With PBEsol, we obtain for hexagonal KNaPRb (No. 186) a lowest optical phonon at the zone centre (negative if imaginary) of 53.21 cm⁻¹.
With PBEsol, we obtain for rhombohedral CCa2Ni6Sn (No. 166) a volume of 14.7 Å³ per atom.
With r²SCAN+rVV10, we obtain for monoclinic Co3Ge4Pt (No. 12) a density of states within about 0.2 eV of the Fermi level of 0.403 states/eV per atom.
Calculations on C10H16N2O2 (P-1) (at 1.5 GPa) with r²SCAN+D3(BJ) yield a lowest optical phonon at the zone centre (negative if imaginary) of 90.28 cm⁻¹.
Calculations on cubic CuRuSc2 (No. 225) with RPA@r²SCAN yield a formation energy of -0.45 eV per atom.
Calculations on trigonal Fe2Mn (No. 164) with LDA yield an elastic constant C12 of 168.4 GPa, an elastic constant C13 of 143.2 GPa, an elastic constant C33 of 491.8 GPa, an elastic constant C44 of 79.74 GPa, a largest spin moment on one atom of 1.861 μB and a magnetocrystalline anisotropy (positive for an easy axis) of 0.012 meV/atom.
Calculations on orthorhombic tin monoxide (No. 29) (-1.5% uniaxial strain along [100]) with SCAN+rVV10 yield an onset of strong absorption (10 per μm) of 2.822 eV, a reflectance at 589 nm of 24.42 %, a refractive index at 589 nm of 2.954, an extinction coefficient at 589 nm of 0.000, a refractive index at 193 nm of 1.511 and an extinction coefficient at 193 nm of 1.266. When unstrained SnO (P4/nmm) is measured, the refractive index is 2.78 (at 589 nm).
With PBEsol, we obtain for hexagonal Na2NbS4V (No. 187) a lattice constant a of 3.316 Å, a lattice constant c of 14.07 Å, a density of 3.941 g/cm³ and a mean distance to the nearest neighbour of 2.516 Å.
Calculations on hexagonal C3Pb4Si (No. 187) with r²SCAN+rVV10 yield a density of 8.092 g/cm³, a mean distance to the nearest neighbour of 2.384 Å, a lattice constant a of 4.071 Å, a lattice constant c of 12.76 Å and a mean distance from the Pb site to its 3 nearest neighbours of 2.384 Å.
With revTPSS, we obtain for hexagonal CHfMn (No. 189) (-2.4% biaxial strain in the (0001) plane, other dimensions held) a density of states within about 0.2 eV of the Fermi level of 0.528 states/eV per atom.
With PBEsol, we obtain for monoclinic CuFeP2 (No. 11) a mean distance from the Cu site to its 12 nearest neighbours of 2.672 Å.
With PBEsol, we obtain for monoclinic In3La2Se6Y (No. 12) a volume of 29.2 Å³ per atom.
With MS-B86bl, we obtain for tetragonal Hg2InY2 (No. 127) (-4.5% biaxial strain in the (100) plane) a density of states within about 0.2 eV of the Fermi level of 0.662 states/eV per atom.
With PBEsol, we obtain for cubic CuRu7 (No. 225) a density of states within about 0.2 eV of the Fermi level of 1.276 states/eV per atom.
Calculations on LiMgPdSn-type CoCrFeGe (-0.8% biaxial strain in the (001) plane) with HSE12s yield a calculated band gap of 0.00 eV.
Calculations on rhombohedral CrCsTe2 (No. 160) (at 1.5 GPa) with SCAN yield a net magnetic moment of 0.75 μB per atom.
Calculations on rhombohedral RhSc2V3 (No. 166) with PBEsol (remark: without LO-TO splitting) yield a highest zone-center phonon frequency of 307 cm⁻¹.
Calculations on monoclinic MgO2Zn (No. 8) with MACE-MPA-0 (machine-learned potential) yield a volume of 12.3 Å³ per atom.
With rVV10, we obtain for triclinic C11H17NO3 (No. 1) (-0.75% uniaxial strain along [001]) (remark: doubtful) a hole mass (harmonic mean over directions) of 4.401 m_e.
Calculations on monoclinic Al2As7Ga5InSb (No. 6) (+0.5% uniaxial strain along [001]) with HSE06 (remark: doubtful: the result may owe much to the strain of another method's geometry) yield a calculated smallest direct gap of 0.362 eV.
With LDA, we obtain for MnCoCdSi (P4mm) a calculated band gap of 0.00 eV.
Calculations on tetragonal Ag2AuPdSn2 (No. 129) with PET-OMat-S (machine-learned potential) yield a formation energy of -0.18 eV per atom.
With r2SCAN, we obtain for PbCd2SeTe2 (P3m1) (at 2 GPa) a hole mass (harmonic mean over directions) of 0.362 m_e.
With r²SCAN+SOC, we obtain for tetragonal AlMo (No. 141) a volume of 14.9 Å³ per atom.
With r²SCAN+D3(BJ), we obtain for hexagonal As4N3O6Rb (No. 191) a volume of 16.2 Å³ per atom.
With PBEsol, we obtain for orthorhombic Co2LiZr2 (No. 71) (-2% uniaxial strain along [010]) an energy relative to the unstrained cell of 3.040 meV/atom and a uniaxial stress, positive in tension of -2.958 GPa.
With r2SCAN, we obtain for rhombohedral silver aluminum sulfide (No. 160) a formation energy of -0.83 eV per atom.
Calculations on monoclinic MoSb3W (No. 8) (at 1 GPa) with SOGGA11 yield a volume of 21.3 Å³ per atom.
With MACE-MPA-0 (machine-learned potential), we obtain for CaCuAs (I41md) (remark: without LO-TO splitting) a highest zone-center phonon frequency of 218 cm⁻¹.
With SCAN+rVV10, we obtain for tetragonal Cs3FeS4 (No. 139) (remark: not the ground state) a largest spin moment on one atom of 3.134 μB.
Calculations on orthorhombic AlAsGa2P2 (No. 20) with SCAN (remark: doubtful: it includes the strain energy of another functional's geometry) yield a formation energy of -0.51 eV per atom.
With r²SCAN+D3(BJ), we obtain for trigonal S4Te2Zr3 (No. 164) a density of states within about 0.2 eV of the Fermi level of 0.207 states/eV per atom.